Computed values

CoNi2B3 (space group Cmcm) by PET-OMat-S (machine-learned potential) → formation energy -0.27 eV/atom